At the r2SCAN level, NbCrGaC (space group P-3m1, trigonal) shows an average QTAIM atomic volume of Nb of 13.6 Å3, an average QTAIM atomic volume of Cr of 10.0 Å3, an average QTAIM atomic volume of Ga of 19.1 Å3 and an average QTAIM atomic volume of C of 10.8 Å3.